| Crystal | Space group | Theory | Remark | E_f [eV atom⁻¹] |
|---|---|---|---|---|
| Ga2Mn2Y | I4/mmm, tetragonal | SCAN+rVV10 | not the ground state; doubtful | -0.43 |